Simulation summary

compound	symmetry	theory	result
spinel HgAl₂S₄	-	r2SCAN	Hg 5d electron count per atom (filled states) 9.9; band center ε_5d − E_VBM of occupied Hg states -6.28 eV; Al 3p electron count per atom (filled states) 1.7; S 3p electron count per atom (filled states) 4.8; band center ε_3p − E_VBM of occupied S states -2.57 eV
Ti-Pd-Au compound TiPd₁₂Au₃	P4/mmm	r2SCAN	Ti 3d electron count per atom (filled states) 2.6; EF-referenced center of mass of the occupied Ti 3d partial DOS -2.59 eV; Pd 4d electron count per atom (filled states) 9.3; EF-referenced center of mass of the occupied Pd 4d partial DOS -2.49 eV; Au 5d electron count per atom (filled states) 9.7; EF-referenced center of mass of the occupied Au 5d partial DOS -4.01 eV